DFT results

anion dissociation (MoH3⁻ → MoH2⁻ + H, gas phase) | ωB97M-V//ωB97X-D3(BJ) (remark: not checked against measurements) | 0 K dissociation energy: 2.59 eV
C2H2* ⟶ CHC* + H* at the Al-terminated (110) facet of γ-phase TiAl | rev-vdW-DF2 (remark: this method missed its lab check) | E_a from the adsorbed reactant: 0.51 eV | transition-state energy relative to the gas-phase reactant: -2.15 eV
breakdown of Al(CH3)Cl2 already adsorbed on ruthenium (0001) into AlCl2* and CH3* | r2SCAN+rVV10//rev-vdW-DF2 (remark: the same calculation in rev-vdW-DF2 missed its lab check; a bond is so stretched that an adsorbate may be little more than its pieces; no saddle, as the path falls straight to the products) | barrier along the proposed path, relative to the adsorbed reactant: 0.17 eV
rock-salt MgO with 8 Sr for Mg in 16 formula units, one quasi-random cell, stress-free | r2SCAN+rVV10 (remark: not checked against measurements) | energy relative to 0.5 rock-salt MgO + 0.5 rock-salt SrO: 428.5 meV per formula unit
bare Ru(0001) versus amorphous SiO2 with 4.1 OH per nm², initial uptake of tricarbonyl(trimethylenemethane)ruthenium after the inhibitor N,N-dimethylaniline (100 Pa; a layer with a one-molecule gap in each cell wherever it stays), precursor at 10 Pa | transition-state theory on r2SCAN+rVV10 (no better than guessing on published processes) (remark: this method missed its lab check on sticking probabilities; first steps on ideal surfaces, not a film's selectivity; one patch of a glass that a learned potential made; the reference surface relaxed to a lower form; the slab has a lower form; this approach missed its lab check on selectivity; uptake on Ru(0001) may be too high) | log10 of the relative uptake rate on Ru(0001) versus SiO2 at 150 °C: 7.6
B-Ta2O5 (space group C2/c), interstitial Ti (Ti_i), growth conditions chosen to minimise the dopant's formation energy, Ti chemical potential -1.77 eV referenced to the element | r2SCAN with HSE06 band edges (remark: a lower state may be missing; not checked against measurements) | formation energy at the VBM for charge state +4: -13.91 eV | formation energy at the VBM for charge state +3: -10.48 eV | formation energy at the VBM for charge state +2: -6.72 eV | formation energy at the VBM for charge state +1: -2.74 eV | formation energy at the VBM for charge state 0: 1.45 eV | defect formation energy with E_F halfway between the VBM and CBM: -4.43 eV
hydroxylated MgO(111) with 13.1 bridging OH/nm², plus 8.7 adsorbed HF/nm², reaction HF(g) → HF(surface, split or whole), surface unit cell of 0.92 nm² | rev-vdW-DF2//r2SCAN+rVV10 (remark: not checked against measurements; a rebuilt layer, which a real surface needn't reach) | mean energy change of the reaction on going from zero to this coverage: -1.43 eV | average reaction energy from 6.6 per nm² to this coverage: -1.45 eV
Sr–La pair (neutral atoms, isolated), pair energy minus the sum of the isolated-atom energies, lowest state found | scalar-relativistic LDA (remark: not checked against measurements) | interaction energy at a separation of 0.35 Å: 8236.1 eV | interaction energy at a separation of 0.4 Å: 5629.0 eV | interaction energy at a separation of 0.45 Å: 4021.4 eV | interaction energy at a separation of 0.5 Å: 2976.9 eV | interaction energy at a separation of 0.6 Å: 1715.6 eV | interaction energy at a separation of 0.7 Å: 1002.2 eV
monoclinic (P21/c) ZrO2 with Ce on 3.12% of the cation sites, stress-free, one quasi-random Zr31CeO64 cell | LDA | tr(ε^S)/3 (static, relative): 19.9 | lowest eigenvalue of the clamped static dielectric tensor: 16.3 | second-largest principal static permittivity at constant strain: 20.7 | highest principal static k value at fixed strain: 22.7
rutile-type TiO2–ZrO2 superlattice with (110) interfaces, sublayers of 2 and 2 cation planes, stress-free P-1 structure, axes as in undistorted rutile, ordered a ≤ b | LDA (remark: not checked against measurements) | a-axis lattice constant: 4.704 Å | cell length b: 4.713 Å | length of lattice vector c: 3.106 Å | cell volume per formula unit: 34.41 Å³ | max(abs(α − 90°), abs(β − 90°), abs(γ − 90°)): 1.5 °
amorphous In-Zn oxide (In:Zn = 5:1), O atom (bonded to 2 In and 1 Zn; 3.90 Å from the defect) at an O vacancy holding two H (charge 0; as two H on metals; the missing O was bonded to 3 In; nearest metals In at 2.0 Å, In at 2.1 Å, In at 2.3 Å, In at 2.8 Å and In at 3.3 Å) | LAK on r2SCAN geometries (remark: such values missed their lab check; a learned potential made the glass) | ¹⁷O quadrupole coupling constant (C_Q): -4.46 MHz
Ti5Si3 (space group P63/mcm), off-center substitutional O at the Ti site, Ti sublattice, 4d sites | r2SCAN + defect scattering theory (remark: not checked against measurements; only the initial slope, as a whole at.% may add far less) | Δρ_0,avg/c in the dilute limit: 120 μΩ cm per at.% | Δρ_0,a/c in the dilute limit: 142 μΩ cm per at.% | specific residual resistivity along the c axis (dilute limit): 76.2 μΩ cm per at.%
Ir_5 on hydroxylated α-Al2O3(0001) (15.3 bridging OH nm⁻²), before reaction with the surface | rev-vdW-DF2 (remark: the same calculation in r2SCAN+rVV10 missed its lab check; the flat form isn't level) | energy of the heaped or upright form less the flat-lying form: -1.21 eV
Si-I, interstitial Tc (Tc_i), total magnetization (μB): 1 for q = 0, 2 for q = -1 | HSE06 (remark: such barriers missed their lab check, and real ones can be far lower) | classical activation energy for electron capture at charge 0, from the CC diagram: 0.42 eV | activation barrier for capture of an electron at charge 0, Marcus model: 0.34 eV
anatase modification of TiO2, (101)-oriented film under -3% biaxial strain, space group C2/m, axes of the ideal anatase cell | PBEsol (remark: the same calculation in PBEsol on the r2SCAN+rVV10 structure missed its lab check) | electronic dielectric constant along a: 6.46 | relative permittivity at optical frequencies for E ∥ b: 7.07 | optical-frequency dielectric constant for E ∥ c: 6.14
bare tungsten(110), reaction MeSH → CH3S* + H* (by C-H scission; MeSH = methanethiol), 1.13 nm² surface unit cell | r2SCAN+rVV10 (remark: this method missed its lab check on barriers) | reaction barrier from the adsorbed state: 0.74 eV | TS energy relative to separated reactants: -1.16 eV